Computed values

Q: What does PBEsol give for the (001) surface of γ-TiCu [P4/nmm] (5.9 Å film) (remark: doubtful: it includes the strain energy of another functional's geometry)?
A: The specific surface energy is 2.91 J/m².

Q: What does MACE-MPA-0 (machine-learned potential) give for a neutral Pt vacancy in LiCdPtSn [F-43m] (32-atom cell, from the pure elements)?
A: The ΔE<sub>f</sub> is 1.70 eV.

Task: estimate the PBE result for a boron substitutional on carbon (site 1 of 2) in 4H-carborundum (on 1 of 16 sublattice sites).
Answer: lattice constant a 3.107 Å, c 10.24 Å, ⟨d⟩ from the doped site to its 4 NNs 1.958 Å and change in cell volume per atom 1.371 %

Q: What does PBEsol give for the (100) tetragonal LaRu<sub>2</sub>Si<sub>2</sub> surface [I4/mmm, No. 139] (t<sub>film</sub> = 4.2 Å)?
A: The calculated band gap E<sub>g</sub> is 0.00 eV.
When bulk LaRu2Si2 (ThCr2Si2 type, I4/mmm) is measured, the band gap is 0 eV (a metal, no gap).